Calculated properties

- D023 Pd<sub>3</sub>In, -2% biaxial strain in the (100) plane: OFR2 energy relative to the unstrained cell 8.441 meV/atom, mean in-plane stress, positive in tension -4.545 GPa
- V<sub>4</sub>WRu (P4/mmm): HSE density of states within about 0.2 eV of the Fermi level 0.496 states/eV per atom